Compound & Symmetry & Case & Functional & Remark & Result & experiment \\
\hline
SrMgSn2O6 & #146 & - & HSE06 hybrid DFT & - & V/N 12.7 A^3/atom & - \\
β-W-type Nb3In & - & +1.5% uniaxial strain along [110] & MS1 & - & computed VBM–CBM gap 0.00 eV & unstrained Nb3In (Pm-3n): band gap 0 eV (a metal, no gap) \\
MgHfTiO5 & #36 & +2.4% biaxial strain in the (001) plane, other dimensions held & MACE-MPA-0 (machine-learned potential) & - & E_strained − E_unstrained 15.57 meV/atom; mean in-plane normal stress in the tension-positive convention 7.763 GPa & - \\
ordered Co3Al2.5Ga1.5 & #6 & Pm order with 58% unlike pairs & HSE06 hybrid DFT & doubtful: it includes the strain energy of another functional's geometry & enthalpy of formation -0.20 eV per atom & - \\
C3H5N9 & P-1 & - & HSE06+D3 & - & maximum distance from N to its first-shell neighbors 1.438 Å & - \\
Sr3SnHf2O9 & #123 & at 1.5 GPa & r2SCAN meta-GGA & - & V/N 13.6 A^3/atom & - \\
BaRa2Ga3Si3H3 & R3 & - & LAK & doubtful: it includes the strain energy of another functional's geometry & enthalpy of formation -0.41 eV per atom & - \\
HfPo & #194 & - & HISS+SOC & doubtful & ⟨vF⟩ 4.514 10⁵ m/s & - \\
CaAgCl6 & #166 & - & SevenNet-0 (machine-learned potential) & without LO-TO splitting & highest optical phonon frequency at Γ 266 1/cm & - \\
CaLa3Ni2Si2 & #1 & - & r2SCAN meta-GGA & - & enthalpy of formation -0.54 eV per atom & - \\
NaCl & #160 & +3% biaxial strain in the (11-20) plane, other dimensions held & DFT (PBEsol) & doubtful & directionally averaged hole effective mass (harmonic mean) 2.392 m_e & - \\
Cs3RbOI2 & Immm & on the lattice of Cs3RbOBr2 & r2SCAN meta-GGA & - & computed Eg (direct) 1.304 eV & - \\
CaTl2Se2O8 & #166 & - & DFT (PBEsol) & - & computed Eg (direct) 3.663 eV & - \\
Fe3NiSi4 & #146 & at 7.5 GPa & GAM & - & DOS within ~0.2 eV of EF 0.524 states/eV per atom; spin polarisation near the Fermi level -68.62 %; maximum site-projected spin moment 0.787 μB & - \\
CoNiV4Se8 & P-1 & - & PET-OMAD-S (machine-learned potential) & - & V/N 16.2 A^3/atom & - \\
SbTeSe4 & C2/c & - & rev-vdW-DF2 & - & DOS within ~0.4 eV of EF 0.374 states/eV per atom; ΔE relative to the P2/m configuration 0.406 meV/atom & - \\